Calculations on BaLaPt2Sb2 [P-3m1] with r2SCAN+rVV10 yield a wavelength (dip in reflectance) of 470 nm and a reflectance (dip in reflectance) of 28 %. Calculations on TaAu$_{4}$ [I4/mmm] with r2SCAN yield a wavelength (dip in reflectance) of 450 nm and a reflectance (dip in reflectance) of 41 %.